compound  symmetry  functional  result
MgO5V2  Cmcm, orthorhombic  r²SCAN+U  V–O nearest-neighbor distance 1.62 Å; Mg–O nearest-neighbor distance 2.03 Å
BiSb3Te3  R-3m, rhombohedral  r²SCAN+rVV10  shortest Sb–Sb distance 2.92 Å; Sb–Te nearest-neighbor distance 3.01 Å; Bi–Te nearest-neighbor distance 3.05 Å
CaNi2P2  I4/mmm, tetragonal  r2SCAN meta-GGA  Ni–P nearest-neighbor distance 2.27 Å; Ca–P nearest-neighbor distance 2.99 Å
CaRhSr2  Cmcm, orthorhombic  r²SCAN+rVV10  Ca–Rh nearest-neighbor distance 2.82 Å; Sr–Rh nearest-neighbor distance 3.13 Å